Computed values

r2SCAN run on MgCu₂In₂ (P3̄m1, trigonal) finished: real permittivity ε′ at 633 nm = 16, imaginary relative permittivity (2nk) at 633 nm = 33
r2SCAN run on Sr₂Pd₆SiSb (C2/m, monoclinic) finished: g(EF) = 0.41 per eV per atom